When Ga2Hf5N3 (R-3m) is calculated with r2SCAN, the magnetic moment per atom is 0.0 μB per atom.
We ran r2SCAN+U on Ni<sub>2</sub>Pr<sub>3</sub>BaO<sub>8</sub> (Amm2, no. 38) (remark: 4f moments left out; the magnetic order is undecided) and found that its magnetic moment per atom is 0.2 μB per atom.
When BC8 silicon is calculated with r2SCAN, the magnetic moment per atom is 0.0 μB per atom.
We ran r2SCAN+rVV10 on CdMg<sub>2</sub>O<sub>3</sub> (I4/mmm, no. 139) and found that its magnetic moment per atom is 0.0 μB per atom.
When SnFeMg<sub>30</sub>O<sub>32</sub> (P4/mmm, no. 123) is calculated with r2SCAN+U, the magnetic moment per atom is 0.0 μB per atom.
When Cs2Zn3F8 (C2/m) is calculated with r2SCAN, the magnetic moment per atom is 0.0 μB per atom.
We ran r2SCAN on FeMnSi<sub>2</sub> (Fm-3m, no. 225) and found that its magnetic moment per atom is 0.1 μB per atom.
When InMg<sub>2</sub>AgS<sub>4</sub> (Cm, no. 8) is calculated with r2SCAN+rVV10, the magnetic moment per atom is 0.0 μB per atom.
We ran r2SCAN on Sn<sub>5</sub>GaMn<sub>6</sub>Zr (P-6m2, no. 187) and found that its magnetic moment per atom is 0.0 μB per atom.
We ran r2SCAN on PdTbAs (Pnma, no. 62) (remark: 4f moments left out) and found that its magnetic moment per atom is 0.0 μB per atom.
We ran r2SCAN on orthorhombic cobalt orthovanadate and found that its magnetic moment per atom is 0.0 μB per atom.
When Zr<sub>5</sub>YN<sub>4</sub> (C2/m, no. 12) is calculated with r2SCAN, the magnetic moment per atom is 0.0 μB per atom.
When TaCu<sub>2</sub>KSe<sub>4</sub> (Ama2, no. 40) is calculated with r2SCAN, the magnetic moment per atom is 0.0 μB per atom.
We ran r2SCAN on Ni7Pt (Fm-3m) and found that its magnetic moment per atom is 0.7 μB per atom.
When Sr<sub>3</sub>Ge<sub>2</sub>As<sub>4</sub> (P2<sub>1</sub>/c, no. 14) is calculated with r2SCAN+rVV10, the magnetic moment per atom is 0.0 μB per atom.
When Sn3GeO5 (P21) is calculated with r2SCANh, the magnetic moment per atom is 0.0 μB per atom.
We ran r2SCAN on Sn<sub>3</sub>Ca<sub>2</sub>O<sub>8</sub> (C2/m, no. 12) and found that its magnetic moment per atom is 0.0 μB per atom.
We ran r2SCANh on Ti<sub>2</sub>SrRaO<sub>6</sub> (P4/mmm, no. 123) and found that its magnetic moment per atom is 0.0 μB per atom.
When MnAlGeO5 (Pnnm) is calculated with r2SCAN+U, the magnetic moment per atom is 0.0 μB per atom.
When iron(II) oxide (FeO) (Immm, no. 71) is calculated with r2SCAN+U (remark: the magnetic order is undecided), the magnetic moment per atom is 0.0 μB per atom.
We ran r2SCANh on Na<sub>2</sub>NbO<sub>6</sub>As (C2/c, no. 15) and found that its magnetic moment per atom is 0.0 μB per atom.
When AlZn<sub>2</sub>CuSe<sub>4</sub> (I-42m, no. 121) is calculated with HSE06, the magnetic moment per atom is 0.0 μB per atom.
We ran r2SCAN on Ni<sub>2</sub>ThP<sub>2</sub> (Pnma, no. 62) and found that its magnetic moment per atom is 0.0 μB per atom.
We ran r2SCAN+rVV10 on Gd<sub>4</sub>Te<sub>7</sub> (P-4m2, no. 115) (remark: the magnetic order is undecided) and found that its magnetic moment per atom is 0.0 μB per atom.